Calculated properties

With PBE+D3(BJ), we obtain for monoclinic BiAsN₂F₂ [C2/c] (shear strain of +3% between the [001] and [010] directions) an elastic strain energy of 0.630 meV/atom and a shear stress σs of 0.423 GPa. Calculations on cubic Mo₆CoAg [Pm3̄] ((001) biaxial strain, ε = +1.6%) with SevenNet-l3i5 (machine-learned potential) yield an elastic strain energy of 9.976 meV/atom and a direction-averaged in-plane stress σip (positive for tension) of 6.264 GPa. Calculations on rhombohedral NiSnAs₂ [R3m] (ε_[112̄0] = +1%, uniaxial) with PET-OMAD-S (machine-learned potential) yield an elastic strain energy of 0.367 meV/atom and a uniaxial stress (tension positive) of 0.506 GPa. Calculations on monoclinic TiMo₂SnS₈ [C2/m] (ε_[100] = +0.75%, uniaxial) with MACE-MPA-0 (machine-learned potential) yield an elastic strain energy of 0.256 meV/atom and a uniaxial stress (tension positive) of 0.532 GPa. Calculations on a 2D form of GeSSe (biaxially strained in plane by +4%) with WC (remark: doubtful: it includes the strain energy of another functional's geometry) yield an elastic strain energy of 41.32 meV/atom. Calculations on TiTa [Cmmm] (+2% biaxial strain in the (001) plane) with SevenNet-0 (machine-learned potential) yield an elastic strain energy of 2.459 meV/atom and a direction-averaged in-plane stress σip (positive for tension) of 1.305 GPa. With PBEsol, we obtain for orthorhombic Sc₅In₂N₇ [Immm] (-2.4% strain along [100], no Poisson relaxation) an elastic strain energy of 9.254 meV/atom and a uniaxial stress (tension positive) of -10.58 GPa. Calculations on SrBi2O6 [P-31m] (+3% uniaxial strain along [0001]) with BLYP yield an elastic strain energy of 2.650 meV/atom and a uniaxial stress (tension positive) of 1.651 GPa. With PET-OMat-S (machine-learned potential), we obtain for hexagonal CaPt₅ [P6/mmm] ((112̄0) biaxial strain, ε = +2%) an elastic strain energy of 12.34 meV/atom and a direction-averaged in-plane stress σip (positive for tension) of 5.309 GPa. Calculations on Ti2N2O [Cmc21] (+3.6% shear strain between [100] and [001]) with LDA yield an elastic strain energy of 1.380 meV/atom and a shear stress σs of 0.774 GPa. With PBEsol, we obtain for Mo3InTe3 [P63/m] (+0.5% biaxial strain in the (11-20) plane) an elastic strain energy of 0.447 meV/atom and a direction-averaged in-plane stress σip (positive for tension) of 0.653 GPa. With r2SCAN, we obtain for PbBaZr2O6 [P4/mmm] (+2% uniaxial strain along [100], other dimensions held) an elastic strain energy of 5.049 meV/atom and a uniaxial stress (tension positive) of 5.737 GPa. Calculations on Zn8S7Se [P3m1] (+1% uniaxial strain along [0001]) with Stillinger-Weber (force field) yield an elastic strain energy of 0.467 meV/atom and a uniaxial stress (tension positive) of 0.730 GPa. With LDA, we obtain for theta-Al₂O₃ ((001) biaxial strain, ε = -3%) an elastic strain energy of 16.28 meV/atom and a direction-averaged in-plane stress σip (positive for tension) of -8.023 GPa. Calculations on rhombohedral ScGaN₂ [R3̄m] ((0001) biaxial strain, ε = -1%) with PET-OMat-S (machine-learned potential) yield an elastic strain energy of 3.061 meV/atom and a direction-averaged in-plane stress σip (positive for tension) of -4.654 GPa. Calculations on FeSi-type CoSi (-4.5% strain along [110], no Poisson relaxation) with PET-MAD-S 1.6 (machine-learned potential) yield an elastic strain energy of 28.10 meV/atom and a uniaxial stress (tension positive) of -20.29 GPa. With MACE-MPA-0 (machine-learned potential), we obtain for monoclinic CoAuCu₂Sn₄ [P2/m] ((001) biaxial strain, ε = -3%) an elastic strain energy of 13.56 meV/atom and a direction-averaged in-plane stress σip (positive for tension) of -3.693 GPa. With PBEsol, we obtain for a 2D form of SnPtSe₄ (biaxially strained in plane by +2.4%) an elastic strain energy of 11.71 meV/atom and a mean in-plane stress (σxx + σyy)/2 (negative in compression) of 1.913 N/m. With PET-MAD-S 1.6 (machine-learned potential), we obtain for cubic NiSi₂ [Fm3̄m] ((001) biaxial strain, ε = +1%) an elastic strain energy of 2.097 meV/atom and a direction-averaged in-plane stress σip (positive for tension) of 2.601 GPa. With GFN1-xTB (tight binding), we obtain for orthorhombic Ru₇Co [Amm2] (ε_[001] = +0.5%, uniaxial) an elastic strain energy of 0.361 meV/atom and a uniaxial stress (tension positive) of 1.566 GPa. Calculations on orthorhombic ZrTiO₄ [P2₁2₁2] ((010) biaxial strain, ε = -0.5%) with rigid-ion Morse (force field) yield an elastic strain energy of 0.773 meV/atom and a direction-averaged in-plane stress σip (positive for tension) of -2.157 GPa. With PET-OMat-S (machine-learned potential), we obtain for zinc-blende ZnS ((001) biaxial strain, ε = +1.5%) an elastic strain energy of 2.470 meV/atom and a direction-averaged in-plane stress σip (positive for tension) of 1.324 GPa. Calculations on trigonal Ba₃Si₆N₄O₉ [P3] ((0001) biaxial strain, ε = +1.5%) with PBEsol yield an elastic strain energy of 3.724 meV/atom and a direction-averaged in-plane stress σip (positive for tension) of 3.007 GPa. With PBEsol, we obtain for tetragonal Pb₃S₂Se [I4/mmm] ((001) biaxial strain, ε = +0.5%) an elastic strain energy of 0.586 meV/atom and a direction-averaged in-plane stress σip (positive for tension) of 0.753 GPa.